First-principles data

With r2SCAN+rVV10, we obtain for the reaction GaMe3 → GaMe2* + Me* (dissociative adsorption) on bare m-HfO2(-111) (lateral cell size 1.31 nm²) (remark: the saddle may be that of another motion) a saddle-point distance R(Ga···O) of the bond formed in the reaction of 1.84 angstrom, a saddle-point distance R(C···Hf) of the bond formed in the reaction of 2.26 angstrom and a saddle-point distance R(Ga···C) of the bond broken in the reaction of 3.18 angstrom.